Simulation summary

[r2SCAN] Sc4Mo3 in Cmme: ΔH_f = 0.10 eV/atom